{"compound": "trigonal As2 Sb4 Te3", "space_group": "P-3m1", "system": "scheme: MBD-FI, parts: layers", "method": "HSE06+MBD-FI (on r²SCAN+D4's structures)", "exfoliation energy at the HSE06+MBD-FI level [meV Å⁻²]": 17.1}
{"compound": "orthorhombic Be1 F4 O3 Te2", "space_group": "Pmn21", "system": "scheme: MBD-FI, parts: layers", "method": "HSE06+MBD-FI (on r²SCAN+D3's structures)", "exfoliation energy at the HSE06+MBD-FI level [meV Å⁻²]": 57.4}
{"compound": "hexagonal hafnium disulphide (HfS2)", "space_group": "P63/mmc", "system": "scheme: MBD-FI, parts: layers", "method": "HSE06+MBD-FI (on r²SCAN+rVV10's structures, with its gain from restacking)", "exfoliation energy at the HSE06+MBD-FI level [meV Å⁻²]": 14.9}
{"compound": "triclinic Mg1 S41 Sn18", "space_group": "P1", "system": "scheme: MBD-FI, parts: layers", "method": "HSE06+MBD-FI (on r²SCAN+rVV10's structures)", "exfoliation energy at the HSE06+MBD-FI level [meV Å⁻²]": 4.9}
{"compound": "Sb2Se2S", "space_group": "R-3m", "system": "scheme: MBD-FI, parts: layers", "method": "HSE06+MBD-FI (on r²SCAN+rVV10's structures)", "exfoliation energy at the HSE06+MBD-FI level [meV Å⁻²]": 13.4}